Computed values

MnAg₂GeS₄ (I-4), arsenic incorporated on the sulfur sublattice (As_S), site fraction 1/16 by PBEsol → net magnetic moment of the simulation cell (spin only) 1 μ_B, maximum local spin moment 3.973 μ_B
SrCrF4 (I4/mcm), neutral Sr interstitial, 24-atom cell by TASK → net magnetic moment of the simulation cell (spin only) 18 μ_B, maximum local spin moment 4.678 μ_B
stannite AZTS, manganese incorporated on the tin sublattice (Mn_Sn), site fraction 1/4 by PBEsol → net magnetic moment of the simulation cell (spin only) 3.003 μ_B, maximum local spin moment 3.063 μ_B
MnAl (Pm-3m), Ta substituting for Al, 1 in 16 by PBEsol (remark: doubtful) → net magnetic moment of the simulation cell (spin only) 27.59 μ_B
CuTa2O6 (Immm), Ag substituting for Cu (site 2 of 2), 1 in 4 by PBEsol (remark: doubtful: the cell isn't fully relaxed) → net magnetic moment of the simulation cell (spin only) 2.741 μ_B, maximum local spin moment 0.581 μ_B
GaTlF₆ (R-3), zinc incorporated on the gallium sublattice (Zn_Ga), site fraction 1/4 by DD-PBE0 → net magnetic moment of the simulation cell (spin only) 1 μ_B
NpNa₅O₆ (C2/m), neutral sodium vacancy (V_Na) (site 2 of 3), supercell size: 36 atoms by PBEsol → net magnetic moment of the simulation cell (spin only) 1 μ_B, maximum local spin moment 0.084 μ_B
chalcopyrite MgSiAs2 (I-42d), Pd substituting for Si, 1 in 16 by LDA (remark: doubtful) → net magnetic moment of the simulation cell (spin only) 0.381 μ_B, maximum local spin moment 0.077 μ_B
InAgLi₂Cl₆ (R3), lead incorporated on the indium sublattice (Pb_In), site fraction 1/4 by vdW-DF2 → net magnetic moment of the simulation cell (spin only) 0.943 μ_B, maximum local spin moment 0.099 μ_B
silver tetracyanoborate (P-43m), molybdenum incorporated on the silver sublattice (Mo_Ag), site fraction 1/4 by vdW-DF-cx → net magnetic moment of the simulation cell (spin only) 1 μ_B, maximum local spin moment 0.488 μ_B
Zn₃HgS₃Te (Cm), neutral mercury vacancy (V_Hg), supercell size: 32 atoms by PBEsol (remark: doubtful) → net magnetic moment of the simulation cell (spin only) 0.300 μ_B, maximum local spin moment 0.048 μ_B
FeSeS (P21/c), P substituting for S, 1 in 8 by r2SCAN → net magnetic moment of the simulation cell (spin only) 1 μ_B, maximum local spin moment 0.599 μ_B